According to DD-PBE0 on HSE06 geometries, Au at a substitutional site in diamond (carbon) (charge -1, spin 1, about C3v symmetry, nucleus: C with 3 C at 1.48 to 1.49 Å and 1 Au at 1.89 Å, 1.89 Å from the atom with the most spin) has an isotropic ¹³C hyperfine coupling a of -4.04 MHz, an axial ¹³C hyperfine coupling b (A∥ = a + 2b) of -1.14 MHz and a net spin on the atom (in its Voronoi cell) of 0.012 electrons.
At the r2SCAN meta-GGA level, heavily O-doped 4H-SiC (P6_3mc) with 2.78% substitution on the Si sublattice (1.3×10²¹ cm⁻³) (periodic array of neutral dopants, site beside 4 C (hexagonal), at the undoped r2SCAN lattice, fourth-lowest competing form, site symmetry 3m) (remark: not checked against measurements) shows an energy relative to the preferred form with site symmetry m of 0.48 eV, a mean nearest-neighbor distance of O of 1.954 Å, a shortest nearest-neighbor distance of O of 1.841 Å, a longest nearest-neighbor distance of O of 2.294 Å and a displacement of O from the lattice site of 0.22 Å.
According to r2SCAN+rVV10+SOC, Zr adatom on free-standing monolayer 2H-MoTe2 (remark: the same atoms are lower as another defect; such values missed their lab check) has a transition level above valence band (0/-1) of 1.10 eV, a transition level below conduction band (0/-1) of -0.06 eV and a transition level relative to the vacuum level (0/-1) of -3.85 eV.
At the rev-vdW-DF2 level, an ordered monolayer of the sulfonic acid C6H6O3S (R-SO3H → RSO3* + H*, R = phenyl, H* on a surface anion) on bare wurtzite ZnO(10-10) (molecular coverage 2.39 nm⁻², 2 per periodic cell) (remark: this kind of calculation missed its lab check; such changes were mostly too negative) shows a change in work function on coating (the step in the vacuum level, with no band bending) of -0.68 eV.
At the HSE06-D3(BJ)//r2SCAN+rVV10 level, the ligand transfer F* + BCl3 → Cl* + BFCl2, which hands Cl to a top Ga atom (originally bonded to 5 F; already with 2 Cl in place of as many F) on GaF3(01-12) (5-fold-coordinated site) (2.01 nm² surface cell) (remark: r2SCAN+rVV10 missed its lab check on barriers; a higher saddle may lie on the way; other bonds change too; the saddle covers only part of the step) shows a reverse barrier (from the adsorbed products) of 1.50 eV.
At the G0W0@ωB97X-D3(BJ)//ωB97X-D3(BJ) level, gaseous AlH3(NHMe2) (name: (dimethylamine)trihydridoaluminium) (remark: not checked against measurements) shows a binding energy of occupied level 2 (counted from the highest, with levels of like energy grouped) of 11.6 eV, a binding energy of occupied level 3 (counted from the highest, with levels of like energy grouped) of 13.7 eV, a binding energy of occupied level 4 (counted from the highest, with levels of like energy grouped) of 14.5 eV, a binding energy of occupied level 5 (counted from the highest, with levels of like energy grouped) of 15.2 eV, a binding energy of occupied level 6 (counted from the highest, with levels of like energy grouped) of 16.5 eV and a binding energy of occupied level 7 (counted from the highest, with levels of like energy grouped) of 17.3 eV.
According to r2SCAN on HSE06 geometries, a missing O atom next to a substitutional Sc impurity at the Hf site in ordered Hf0.5Zr0.5O2 [Pc, #7] (polar orthorhombic phase, Hf and Zr in alternate (001) planes, charge 0, spin 1/2, on the O site with 2 Hf and 1 Zr at a mean 2.11 Å, about C1 symmetry, nucleus: Zr with 7 O at 2.04 to 2.28 Å, 3.54 Å from the atom with the most spin) (remark: the isotropic part is numerically unsure by about 3 MHz; the isotropic part lacks core polarization; in a test radical the isotropic part was over 25% off the all-electron value) has an isotropic ⁹¹Zr hyperfine coupling a of -10.6 MHz.
According to PBEsol on HSE06 geometries, a substitutional Sc impurity at the Ga site next to a substitutional Fe impurity at the Ga site in gallium nitride (charge 0, spin 5/2, about C1 symmetry, nucleus: Ga with 4 N at 1.94 to 1.95 Å, 3.21 Å from the atom with the most spin) (remark: the isotropic part lacks core polarization) has an isotropic ⁶⁹Ga hyperfine coupling a of 10.7 MHz and an axial ⁶⁹Ga hyperfine coupling b (A∥ = a + 2b) of 1.26 MHz.
According to r2SCAN molecular dynamics, the recoil ejection of O from the surface of bare tetragonal SrTiO3(001), SrO-ended (kick along the outward normal to the O atom, which has 1 O-Ti and 4 O-Sr bonds to the surface and is outermost, 1.21 nm² cell at 0 K) (remark: not checked against measurements; the fragment may still share charge with the slab where its flight was stopped) has a threshold recoil energy of 9.59 eV and a ratio of the threshold recoil energy to the frozen-atom removal energy of 1.10.
According to RPBE//rev-vdW-DF2, the surface step AlH(CH3)2* → AlH(CH3)* + CH3* on NiAl(110), aluminum/nickel-terminated, precovered by 1.2 iPr-dad per nm² (1.64 nm² cell, iPr-dad: 1,4-diisopropyl-1,4-diazabutadiene) (remark: this method puts whole depositions too far uphill) has a reaction energy (each species adsorbed separately) of 0.54 eV.
At the ωB97M-V/SMD//B3LYP-D4 level, OH⁻-induced splitting of Zr(OH)2F-OZr(OH)3 (ZrO2 model cluster) at its Zr–O bond under aqueous conditions (3 additional explicit water molecules, 1 M etchant, hydrolysis) (remark: this method missed its lab check; the change with temperature is unreliable; the metal has fewer neighbors than in many solids, so may react far more easily than its film; the metal may hold too few waters; ωB97M-V's barriers on metals are below measured ones; forms with a further bridge, which can be much lower, were left out) shows a log10 of the Eyring rate per bond in s⁻¹ (80 °C, 1 mol/L of etchant) of 5.0.
At the LAK on r2SCAN geometries level, a Zn atom (bonded to 5 O; 2.52 Å from the defect) at two interstitial H from a split H2 (charge 0; as one H on metal and a hydroxyl; the metals nearest to either H are Zn at 1.7 Å, In at 2.1 Å, Zn at 2.5 Å, Zn at 2.5 Å and In at 2.7 Å) in amorphous InGaZnO4 (cooled at 270 K/ps) (remark: such values missed their lab check; a learned potential made the glass) shows a quadrupole coupling C_Q of ⁶⁷Zn of 23.4 MHz.
At the HSE06 ΔSCF on r2SCAN geometries level, a substitutional Zr impurity at the Hf site next to a substitutional Ta impurity at the Hf site in m-hafnium oxide (charge +1, atom: Ta with 7 O at 1.94 to 2.21 Å, part of the defect) (remark: such values missed their lab check, which had only other elements; the frozen core may make Ta's shifts 10 to 20% too large) shows a core-level Ta 4f binding-energy shift (relative to Ta on Hf's site at charge +1) of -0.02 eV.
At the r2SCAN+rVV10 with HSE06 band edges level, a substitutional Ca impurity at the Mo site in 3R-molybdenum disulfide (using elemental reference phases for the atomic chemical potentials) (remark: not checked against measurements) shows a formation energy with Fermi level in mid gap of 2.56 eV and a most stable charge with Fermi level in mid gap of -1 e.
At the LDA on r2SCAN+rVV10 geometries level, an unsupported (100) nanosheet comprising 6 cationic layers of antipolar Pbca-ZrO2 (-3% biaxially strained bare slab, indexed to a 10.1 × 5.3 × 5.1 Å cell) (remark: not checked against measurements; it may have no barrier to the lower form; only metastable) shows a surface energy (mean of both faces, relative to the equally strained crystal) of 2.19 J/m2, an energy relative to the bulk monoclinic (P21/c) phase without strain of 628.0 meV per cation and a magnitude of the difference between its faces' vacuum levels of 0.03 eV.
According to rev-vdW-DF2, MoO2Cl2(a) → MoOCl2(a) + O(a) on the Mo(321) surface with a preadsorbed chlorine density of 7.2 atoms/nm² (surface cell area 1.11 nm²) (remark: the layer rearranges into a higher form than its reference, and a lower one may exist) has a Mo-O distance in the transition state (breaking bond) of 2.64 Å, a magnitude of the transition state's imaginary frequency (rigid slab) of 150 cm-1, a net Bader charge on the adsorbate in the transition state of -2.21 e and a zero-point correction to the forward barrier of -0.03 eV.
At the optB88-vdW//rev-vdW-DF2 level, CH3CH2O on (0001)-oriented ruthenium with a preadsorbed MeCp density of 1.9 × 10¹⁴ cm⁻² (surface cell area 1.59 nm²) (remark: the same calculation in rev-vdW-DF2 missed its lab check on clean surfaces; the clean surface's cell may differ in width) shows a change in adsorption energy from the clean surface (positive if weaker) of 0.05 eV.
According to LAK on r2SCAN geometries, an O atom (bonded to 2 In and 1 Ga; to 3 In and 1 Ga without the defect; 3.33 Å from the defect) at interstitial H (charge -1; as a hydroxyl; nearest metals In at 2.4 Å, Ga at 2.6 Å, In at 2.8 Å, Ga at 3.1 Å and Ga at 3.3 Å) in amorphous ternary oxide containing indium and gallium in a mole ratio of 1 to 1 (remark: such values missed their lab check; a learned potential made the glass; metals trap two of the electrons, and in HSE06 such forms are almost never as stable as charge +1) has a quadrupole coupling C_Q of ¹⁷O of 5.07 MHz.
According to DFT (PBEsol), polar orthorhombic (Pca21) ZrO2 with Ga on 6.25% of the cation sites and compensating vacancies on 1.56% of the O sites ((001) film, -3% biaxial strain, Zr30Ga2O63 SQS cell, homogeneous polarization switching via the tetragonal phase) (remark: the same calculation in r2SCAN+rVV10 missed its lab check; real films switch at far lower fields) has an intrinsic coercive field from the path's steepest slope (forward) of 10.5 MV/cm and an intrinsic coercive field from the path's steepest slope (backward) of 6.3 MV/cm.
According to B3LYP-D4/C-PCM, the TS2 structure on the Si–Ge cleavage pathway of Si(GeH3)(SiH3)(OH)-GeH3 (a molecular model of SiGe) reacting with HF in water (3 further explicit waters, etchant at 1 mol/L, associative path; at this point: Si-Ge breaks) has a Si-Ge distance (bond to the leaving group) of 3.667 Å and a magnitude of the imaginary frequency of 35 cm-1.
According to HSE06 ΔSCF on r2SCAN geometries, Ca on Ga's site next to Cl on O's site in beta-Ga2O3 [C2/m] (charge 0, on the Ga site with 6 O at 1.94 to 2.07 Å and the O site with 3 Ga at 1.84 to 1.94 Å, atom: Ga with 3 O at 1.80 to 1.82 Å and 1 Cl at 2.24 Å, 2.2 Å from the defect) (remark: such values missed their lab check, which had only other elements) has a core-level Ga 2p binding-energy shift (relative to the same site in the perfect crystal) of 0.72 eV and a core-level Ga 2p binding-energy shift (relative to the mean over Ga's sites in the perfect crystal) of 0.76 eV.
At the LAK on r2SCAN geometries level, a Zn atom (bonded to 3 O; to 4 O without the defect; 2.68 Å from the defect) at an O vacancy holding two H (charge +2; as one H on metal and a hydroxyl; the missing O was bonded to 4 Zn; nearest metals Zn at 1.9 Å, Zn at 2.0 Å, Zn at 2.4 Å, Zn at 2.7 Å and Zn at 3.5 Å) in amorphous Ga-Zn oxide (Ga:Zn = 1:5) (remark: such values missed their lab check; a learned potential made the glass) shows a quadrupole coupling C_Q of ⁶⁷Zn of 50.7 MHz.
At the HISS level, an In dangling bond (backed by two P and one O) with added F near the interface of Al2O3 on In-terminated InP(001) (0.4 Å into the InP from interface 1, the upper cation-terminated (001) face of InP against Al2O3) (remark: one site in one model; shallow levels aren't counted; a lower structure may be missing; the passivant also bonds to other atoms) shows a stable charge across the gap of InP of 0.00 e.
At the DD-PBE0 on r2SCAN geometries level, an extra Ga atom in amorphous ZrO2 (charge +3, mean over cells) (remark: not checked against measurements; a learned potential made the glass) shows a barrier to migrate 10 Å from its lowest site of 3.58 eV.